Compound	Space group	Case	Functional	Direction-averaged κ_L (20 nm grains, 300 K, r²SCAN phonon BTE, one element's mass changed) [W/m-K]
NaNiIO₆	P312, No. 149	temperature: 300, grain: 20, mass of: Na, mass: 85.5	Boltzmann equation in r2SCAN, with Na's mass set to 85.5	4.30
Zn₂AlO₂N	Cmc2₁, No. 36	temperature: 300, grain: 20, mass of: Al, mass: 65.4	Boltzmann equation in r2SCAN, with Al's mass set to 65.4	5.64
BeB₂C₂	Pmmn, No. 59	temperature: 300, grain: 20, mass of: Be, mass: 40.0	Boltzmann equation in r2SCAN, with Be's mass set to 40	19.29
lanthanum stannate (La₂Sn₂O₇)	Fd3̄m, No. 227	temperature: 300, grain: 20, mass of: O, mass: 4.0	Boltzmann equation in r2SCAN, with O's mass set to 4	3.59
Zn₂GeSiP₄	I4̄, No. 82	temperature: 300, grain: 20, mass of: Si, mass: 70.0	Boltzmann equation in r2SCAN, with Si's mass set to 70	4.29
CsPd₂O₃	R3̄m, No. 166	temperature: 300, grain: 20, mass of: O, mass: 64.0	Boltzmann equation in r2SCAN, with O's mass set to 64	2.21
schafarzikite-type MgSb₂O₄	-	temperature: 300, grain: 20, mass of: Sb, mass: 300.0	Boltzmann equation in r2SCAN, with Sb's mass set to 300	1.91
La2MgTiO6	P21/c	temperature: 300, grain: 20, mass of: La, mass: 40.0	Boltzmann equation in r2SCAN, with La's mass set to 40	2.98